Calculated properties

crystal & space group & functional & formation enthalpy [eV/atom] \\
\hline
K1 P1 Sn1 & P6_3mc, hexagonal & PBE & -0.38 \\
Ca2 Li1 Pd1 & Fm-3m, cubic & PBE & -0.35 \\